According to HSE12s, the Sn4ZnRh2 (10-11) surface (R-3m) (11.1 Å film) (remark: doubtful: it includes the strain energy of another functional's geometry) has an E_surf of 0.89 J/m². According to MACE-MPA-0 (machine-learned potential), the SrCsBr3 (11-20) surface (R3c) (8.4 Å film) (remark: doubtful) has an E_surf of 0.18 J/m². According to hybrid DFT (HSE06), the Li2RbF3 (100) surface (I4/mmm) (9.6 Å film) has an E_surf of 0.38 J/m². At the DFT-LDA level, the HfBeSi (11-20) surface (P6_3/mmc) (3.7 Å film) (remark: doubtful: it includes the strain energy of another functional's geometry) shows an E_surf of 2.49 J/m².